Calculated properties

With DFT (r2SCAN), we obtain for a (010) slab of InNb₂Ti₂ (ca. 11 Å thick, in the ordered crystal's own setting, outermost In sites occupied by Ga) (remark: doubtful: the cells may be in different spin or electronic states, so their differences needn't come from the stated change) a work function Φ of 4.12 eV.
Calculations on LiNbO3-type zinc metatitanate in R3c with N12 yield a computed widest band gap in the vicinity of the Fermi level of 2.788 eV and a computed E_LUMO − E_HOMO of 2.788 eV. In the lab, ZnTiO3 (R-3) shows a band gap of 3.06 eV.
Calculations on a zirconium substitutional on tungsten (site 5 of 6) in MoW₁₂Ta₃ in C2/m (1/36 substitution) with MACE-MPA-0 (machine-learned potential) yield a substitutional energy of 0.60 eV.
With r²SCAN+SOC, we obtain for a hafnium substitutional on lanthanum (8-fold site) in CuLa₄O₇ in C2/m (12.5% Hf substitution) a near-Fermi-level density of states (DOS, window half-width ≈ 0.4 eV) of 0.100 states/eV per atom.
Calculations on a neutral antimony vacancy (site 1 of 4) in Ga₆InAs₃Sb₄ in Imm2 (28 atoms per supercell, pure elements as reference) with DFT (r2SCAN) yield an energy of formation of 2.25 eV.
Calculations on AlPdCoSc in F-43m with SevenNet-l3i5 (machine-learned potential) yield a mean atomic volume of 15.0 Å^3/atom.
Calculations on the (101) surface of Ta5Pd in P4/mmm (12.4 Å film) with HISS+SOC (remark: doubtful: it includes the strain energy of another functional's geometry) yield a γ_surf of 2.82 J m⁻².
With DFT (r2SCAN), we obtain for a neutral aluminum vacancy (site 3 of 3) in Al₅Ni₄Nb in P4/mmm (40 atoms per supercell, pure elements as reference) an energy of formation of 2.85 eV.